Sc2BiSbO8 (Cmmm), (010) surface, 6.9 Å film / r²SCAN+D3(BJ)-ATM / surface energy per unit area 0.80 J m⁻²
Sc<sub>4</sub>PAsBi<sub>2</sub> (P2/m), neutral bismuth vacancy defect (VBi) (site 2 of 2), 32-atom cell / hybrid DFT (HSE06) / density of electronic states g(E) within roughly 0.4 eV on either side of the Fermi level 0.283 states/eV per atom
chalcopyrite copper gallium diselenide, hafnium substituting for copper (HfCu), 1 in 8 / DFT (r2SCAN) (remark: doubtful: the moment doesn't fit the electron count, so bands are partly filled on this k-mesh) / calculated max. energy gap near E<sub>F</sub> 0.389 eV / calculated HOMO-LUMO gap 0.000 eV [experiment: undoped CuGaSe2 (chalcopyrite, I-42d): band gap 1.68 eV]
Ti<sub>7</sub>C<sub>2</sub>N<sub>5</sub> (R-3m), oxygen substituting for nitrogen (ON) (site 2 of 3), 6.67% O / HISS / density of electronic states g(E) within roughly 0.4 eV on either side of the Fermi level 0.217 states/eV per atom
SrMg<sub>2</sub>CrN<sub>4</sub> (Pmn2<sub>1</sub>) / r²SCAN+rVV10 / calculated E<sub>g</sub> (direct) 1.999 eV
Ti<sub>8</sub>Ta<sub>2</sub>Rh (P-1), manganese substituting for titanium (MnTi) (next to 1 Rh, 1 Ta and 9 Ti), 1 in 24 / PET-OMat-S (machine-learned potential) / energy of substitution -0.15 eV
LiSbS (010) surface (P2<sub>1</sub>/m), 15.2 Å film / DFT-PBEsol / E<sub>vac</sub> − E<sub>F</sub> 4.28 eV
Zr8Cu (I4/mmm), (001) surface, 6.3 Å film / r²SCAN+D3(BJ) / E<sub>vac</sub> − E<sub>F</sub> 3.65 eV
Ga<sub>7</sub>As<sub>4</sub>Sb<sub>3</sub> (P1), germanium substituting for antimony (GeSb) (site 1 of 3), 1 in 6 / DFT-PBEsol (remark: doubtful) / energy of substitution 0.42 eV
orthorhombic WVS4 (No. 51) / BEEF-vdW / volume 19.1 Å3/atom
YSc2Al6 (P6/mmm), (10-10) surface, 6.7 Å film / r²SCAN+SOC (remark: doubtful: it includes the strain energy of another functional's geometry) / surface energy per unit area 1.38 J m⁻²
AlGa2S3 (Cm) / PBEsol+D3(BJ) / electron effective mass m* 0.34 m_0
Mg<sub>3</sub>Y<sub>3</sub>Ir<sub>2</sub>Au, (10-10) thin film, about 13 Å thick (on the ordered crystal's own axes), with La for the outermost Y / DFT (r2SCAN) / calculated band gap 0.00 eV
Ba<sub>2</sub>HgPSb (P2<sub>1</sub>/m) / TASK / electron effective mass m* 0.26 m_0
NbW, (010) thin film, about 11 Å thick ({100} on the underlying cubic axes) / HISS / E<sub>vac</sub> − E<sub>F</sub> 3.68 eV
Al<sub>4</sub>PAsSb<sub>2</sub> (R3m), germanium substituting for aluminum (GeAl) (next to 1 As and 3 P), 1 in 16 / DFT (r2SCAN) (remark: doubtful: the moment doesn't fit the electron count, so bands are partly filled on this k-mesh) / net spin magnetic moment per cell 0.559 Bohr magnetons / maximum site-projected spin moment 0.093 Bohr magnetons
RhAsTe, (001) film, about 12 Å thick, with Bi for the outermost As / HISS / electron affinity (EA) 4.31 eV
Ti<sub>5</sub>Sb<sub>3</sub> (P6<sub>3</sub>/mcm), scandium substituting for titanium (ScTi) (8-fold site), 1 in 20 / DFT (r2SCAN) / energy of substitution -0.02 eV
trigonal silver fulminate (AgNCO), phosphorus substituting for carbon (PC), 1 in 6 / DFT (r2SCAN) / calculated HOMO-LUMO gap 0.000 eV
Sc<sub>3</sub>BiS<sub>6</sub> (P2<sub>1</sub>/m) / TM / directionally averaged hole effective mass (harmonic mean) 0.728 m_0
TaNi<sub>2</sub>Au (Fmmm) / DFT-PBEsol / calculated band gap 0.00 eV
HfTe5 (Cm), sheet, 3 layers / r²SCAN+D3(BJ) / cleavage energy 0.34 J m⁻²
Co<sub>2</sub>Pd<sub>2</sub>Ni (110) surface (I4mm), 3.7 Å film / HSEsol / E<sub>vac</sub> − E<sub>F</sub> 4.66 eV
Ni<sub>2</sub>PtAgCu<sub>4</sub> (Pmm2) / r²SCAN+rVV10 / calculated band gap 0.00 eV
Ti<sub>3</sub>Ru (110) surface (Fm-3m), 8.8 Å film / PBEsol+DMFT / maximum long-time d-shell magnetic moment in the paramagnetic phase 0.823 Bohr magnetons / maximum instantaneous local moment of a d shell 1.847 Bohr magnetons / QP mass enhancement 1.425
AgAl (Fmm2), gold substituting for silver (AuAg) (site 2 of 4), 1 in 12 / hybrid DFT (HSE06) / density of electronic states g(E) within roughly 0.4 eV on either side of the Fermi level 0.299 states/eV per atom
PtIn2 (Fm-3m), Na substituting for Pt, 1 in 8 / r²SCAN+rVV10 / energy of substitution 2.91 eV
Sn<sub>4</sub>GeSi<sub>7</sub> (P1), bismuth substituting for tin (BiSn) (site 2 of 4), 1 in 12 / DFT (r2SCAN) / density of electronic states g(E) within roughly 0.4 eV on either side of the Fermi level 0.142 states/eV per atom
Ti<sub>2</sub>CSn (C2/m) / DFT (r2SCAN) / bulk elastic modulus 138 GPa [experiment: Ti2CSn (MAX phase, P63/mmc): bulk modulus 152 GPa]
BaWN<sub>3</sub> (110) surface (C2/m), 14.9 Å film / DFT (r2SCAN) / electron affinity (EA) 1.15 eV
CsK<sub>2</sub>AsO<sub>4</sub> (I-42m) / DFT-PBEsol / formation enthalpy -1.73 eV per atom
HfPt<sub>2</sub>Au, (110) thin film, about 12 Å thick, with Ag for the outermost Au / DFT-PBEsol / density of electronic states g(E) within roughly 0.2 eV on either side of the Fermi level 0.360 states/eV per atom